Simulation summary

When NaH (sodium hydride) in Fm-3m, No. 225 is calculated with PBE, the calculated Eg is 3.8 eV.
Measurements on unstrained MgO (NaCl type, Fm-3m) find a band gap of 8.0 eV. When B1 magnesia (+1% equibiaxial strain in (110)) is calculated with GW (G₀W₀@PBEsol), the calculated Eg is 7.0 eV.
As measured, KI (rocksalt, Fm-3m) at ambient pressure has a band gap of 6.3 eV (80 K, direct, Γ15(3/2)-Γ1 interband threshold, optical absorption). We ran GW (G₀W₀@PBE) on B1 potassium iodide (P = 2 GPa) and found that its calculated Eg is 6.3 eV.
We ran r2SCAN+SOC on β1-Cu3Al in Fm-3m and found that its calculated Eg is 0.0 eV.
Experiment gives unstrained AlSb (F-43m) a band gap of 1.58 eV (indirect). When AlSb in F-43m (+1.5% biaxial strain in the (001) plane) is calculated with PBEsol, the calculated Eg is 0.9 eV.
Experimentally, ZnO (phase not stated) has a band gap of 3.4 eV (Zn-excess phosphor). When rocksalt zinc(II) oxide is calculated with r2SCAN, the calculated Eg is 1.6 eV.
When antiperovskite Sc3InC (in the unit cell of Sc3AlC) is calculated with LDA, the calculated Eg is 0.0 eV.
Experimentally, unstrained Nb2AlC (MAX phase, P63/mmc) has a band gap of 0 eV (a metal, no gap). When 211 MAX phase Nb2AlC (-1.5% equibiaxial strain in (10-10)) is calculated with PBEsol, the calculated Eg is 0.0 eV.